First-principles data

[DFT-HSE06] CoHf6Pd2 (space group No. 38), (010)-oriented surface, 13.7-Å-thick slab (remark: doubtful: it includes the strain energy of another functional's geometry): surface energy per unit area = 1.51 J/m^2